Calculated properties

1. 3C-SiC, Mg(Si) center, 3C polytype, charge 0, spin 1, about C3v symmetry, nucleus: Si with 4 C at 1.84 to 1.89 Å, 1.84 Å from the atom with the most spin, mean of 3 alike: PBEsol on HSE06 geometries (remark: the isotropic part lacks core polarization) isotropic ²⁹Si hyperfine coupling a 7.52 MHz, axial ²⁹Si hyperfine coupling b (A∥ = a + 2b) 0.17 MHz